r2SCAN on r2SCAN+rVV10 geometries run on substitutional yttrium at the Hf site in the 180° polarization domain wall lying on (010) in Pca2_1 HfO2, with the tetragonal pattern reversed and the polar layers in register, which is locally Pbca, at -2% biaxial strain across the polar axis, charge -1, defect at (0, 0, 0) of the non-polar parent's cell, one defect per 52 Å² of wall, wall moving with oxygen crossing the cation plane (remark: not checked against measurements; uncorrected for its images' field, which can attract the wall) finished: barrier to the wall stepping through the defect in the more favorable direction = 0.866 eV, domain-wall step barrier through the defect, harder direction = 0.926 eV, overall migration barrier of the domain wall past the defect in the easier direction = 0.890 eV, highest overall energy barrier for domain-wall motion past the defect in the harder direction = 0.926 eV
PBEsol on r2SCAN+rVV10 geometries run on substitutional lanthanum at the Hf site in the 180° polarization domain wall lying on (010) in Pca2_1 HfO2, tetragonal-preserving, in-register wall, +1% biaxial strain normal to the polar direction, q=-1, defect at (0, 0, 0) in non-polar parent coordinates, wall area per defect 53 Å², wall migration with each O confined to its cation tetrahedron (remark: not checked against measurements; uncorrected for its images' field, which can attract the wall) finished: barrier to the wall stepping through the defect in the more favorable direction = 0.206 eV, domain-wall step barrier through the defect, harder direction = 0.363 eV, overall migration barrier of the domain wall past the defect in the easier direction = 0.510 eV, highest overall energy barrier for domain-wall motion past the defect in the harder direction = 0.539 eV